Computed values

With r2SCAN, we obtain for an In atom (neighbours O at 2.07, 2.10, 2.10, 2.16 and 2.44 Å; nearest metal In at 3.13 Å; 3.77 Å from the defect) at interstitial H (charge +1; as a hydroxyl; nearest metals Ga at 2.6 Å, Zn at 2.7 Å, In at 2.7 Å, In at 3.0 Å and In at 3.0 Å) in InGaZnO4 quenched into the amorphous state at 270 K ps⁻¹ (remark: such values missed their lab check, which had only other elements; a learned potential made the glass; includes a lasting rearrangement of the glass) a ¹¹⁵In NQCC (C_Q) of 88 MHz and an EFG asymmetry parameter η of 0.50.

With r2SCAN, we obtain for an In atom (bonded to 6 O; to 5 O without the defect; 2.98 Å from the defect) at interstitial H (charge +1; as a hydroxyl; nearest metals Zn at 2.3 Å, In at 2.6 Å, In at 2.6 Å, Zn at 2.6 Å and In at 3.0 Å) in non-crystalline In–Ga–Zn oxide with [In]:[Ga]:[Zn] = 4:2:3 (remark: such values missed their lab check, which had only other elements; a learned potential made the glass; the structure isn't a minimum in HSE06; includes a lasting rearrangement of the glass) a ¹¹⁵In NQCC (C_Q) of 312 MHz and an EFG asymmetry parameter η of 0.45.

Calculations on an In atom (bonded to 5 O at 2.05 to 2.17 Å) in amorphous In-Ga-Zn oxide (In:Ga:Zn = 3:1:1) (defect-free, quenched sample 1) with r²SCAN with semicore states (remark: such values missed their lab check, which had only other elements; a learned potential made the glass) yield a ¹¹⁵In NQCC (C_Q) of 178 MHz.

Calculations on an In atom (bonded to 6 O; 2.81 Å from the defect) at interstitial H (charge -1; as a hydroxyl; nearest metals In at 2.7 Å, In at 2.8 Å, In at 2.8 Å, In at 2.8 Å and In at 2.9 Å) in amorphous indium-zinc oxide (5:1 In:Zn) with r2SCAN (remark: such values missed their lab check, which had only other elements; a learned potential made the glass; metals trap two of the electrons, and in HSE06 such forms are almost never as stable as charge +1; includes a lasting rearrangement of the glass) yield a ¹¹⁵In NQCC (C_Q) of 137 MHz and an EFG asymmetry parameter η of 0.15.